TaNiSi(10-11) [R-3m], film thickness 6.6 Å by DFT-HSE06 → density of states within about 0.2 eV of the Fermi energy 0.570 states/eV per atom
Sr2PdGa3 [P-6m2] by r2SCAN-L → density of states within about 0.2 eV of the Fermi energy 0.644 states/eV per atom
Ti2Ta2C3 [C2/m] by DFT-HSE06 → density of states within about 0.2 eV of the Fermi energy 0.241 states/eV per atom
Y4Sc3(100) [I4/mmm], film thickness 8.5 Å by DFT-HSE06 → density of states within about 0.2 eV of the Fermi energy 1.085 states/eV per atom